First-principles data

Crystal & Symmetry & System & Theory & Remark & Surface energy [J/m2] \\
\hline
RuNi4 & I4/m & (110) surface, 11.9 Å film & BLYP & doubtful: it includes the strain energy of another functional's geometry & 1.69 \\